Simulation summary

We ran EAM (force field) on TaNi7 (I4/mmm) and found that its mean atomic volume is 11.4 Å3/atom.